First-principles data

## a free-standing (100) film of 3 cation layers cut from polar orthorhombic (Pca21) Hf0.5Zr0.5O2, polar axis c, Hf and Zr in alternate planes, bare
one-shot HSE06 on r2SCAN+rVV10 orbitals and geometries results
remark: not checked against measurements
bulk energy of the parent phase with respect to monoclinic P21/c bulk: 66.1 meV per cation